PBEsol+SOC run on cubic PuRu (space group Pm-3m) (remark: doubtful) finished: mean density of states in a window of roughly ±0.2 eV centred on E_F = 2.433 states/eV per atom, maximum local spin moment = 4.241 Bohr magnetons, maximum on-site orbital magnetic moment (absolute value) = 1.846 Bohr magnetons
r²SCAN run on tetragonal Pd₃CuIn₂ (space group P4/mmm) finished: mean density of states in a window of roughly ±0.2 eV centred on E_F = 0.364 states/eV per atom
r²SCAN run on SrCa₂Al, (110)-oriented slab, around 8 Å in thickness, indices relative to the ordered structure's axes, outermost Ca exchanged for La finished: mean density of states in a window of roughly ±0.2 eV centred on E_F = 1.111 states/eV per atom
r²SCAN run on SrIrIn₂, (001)-oriented slab, around 8 angstroms thick, outermost indium swapped out for aluminum finished: mean density of states in a window of roughly ±0.2 eV centred on E_F = 0.448 states/eV per atom
HSE run on BaZn2InSn, (100) film, about 9 Å thick (on the ordered crystal's own axes) (remark: doubtful) finished: mean density of states in a window of roughly ±0.2 eV centred on E_F = 0.317 states/eV per atom
r²SCAN run on monoclinic WSi₃C₄ (space group Cm) finished: mean density of states in a window of roughly ±0.2 eV centred on E_F = 0.269 states/eV per atom
OFR2 run on Ca6AuSb2 (space group P-62m) finished: mean density of states in a window of roughly ±0.2 eV centred on E_F = 0.282 states/eV per atom
r²SCAN run on NbW2Mo (space group Immm), (010) surface, 4.5 Å film finished: mean density of states in a window of roughly ±0.2 eV centred on E_F = 1.178 states/eV per atom
r²SCAN run on hexagonal TiCrAs (10-10) surface (space group P-62m), film thickness 11.4 Å (remark: doubtful) finished: mean density of states in a window of roughly ±0.2 eV centred on E_F = 0.575 states/eV per atom, spin polarization near the Fermi level = 12.41 %, maximum local spin moment = 3.228 Bohr magnetons
r²SCAN run on rhombohedral Ta₇V₆ (10-11) surface (space group R-3m), film thickness 4.3 Å finished: mean density of states in a window of roughly ±0.2 eV centred on E_F = 1.507 states/eV per atom
r2SCAN+D3(BJ) run on monoclinic ZrV₂SnSe₈ (space group C2), 2D sheet, 1-layer slab finished: mean density of states in a window of roughly ±0.2 eV centred on E_F = 0.284 states/eV per atom, spin polarization near the Fermi level = 65.67 %, maximum local spin moment = 1.424 Bohr magnetons
GGA-PBEsol run on YInBi2 (space group P4/mmm) finished: mean density of states in a window of roughly ±0.2 eV centred on E_F = 0.545 states/eV per atom, mean Fermi speed = 6.582 10⁵ m/s
HSE run on rhombohedral Ta₆Mo (space group R-3) finished: mean density of states in a window of roughly ±0.2 eV centred on E_F = 0.863 states/eV per atom
vdW-DF3-opt2 run on tetragonal YPdBi₂ (101) surface (space group P4/nmm), film thickness 8.2 Å finished: mean density of states in a window of roughly ±0.2 eV centred on E_F = 0.670 states/eV per atom
r2SCAN+SOC run on rhombohedral Ti₃W₄ (space group R-3m) finished: mean density of states in a window of roughly ±0.2 eV centred on E_F = 0.989 states/eV per atom
GGA-PBEsol run on tetragonal Fe₂TlSe₂ (100) surface (space group I4/mmm), film thickness 7.2 Å finished: mean density of states in a window of roughly ±0.2 eV centred on E_F = 0.683 states/eV per atom, spin polarization near the Fermi level = -43.19 %, maximum local spin moment = 2.577 Bohr magnetons